First-principles data

Task: estimate the DFT-r2SCAN result for L12-ordered Cu3Ag.
Answer: volume 12.9 Å³/atom

Q: What does DFT-HSE06 give for orthorhombic In3AlNAs3 (Pmm2, No. 25) (at 2 GPa)?
A: The volume is 22.2 Å³/atom.